At the r²SCAN+rVV10 level, Y₃KO₄F₂ in P3̄m1, no. 164 shows a density of 4.59 g/cm³, an energy above competing phases of 112 meV/atom and a cohesive energy of 6.43 eV/atom. At the DFT-r2SCAN level, the (110) surface of Mg3Ni2 in P21/m (no spin) shows a work function of 3.52 eV.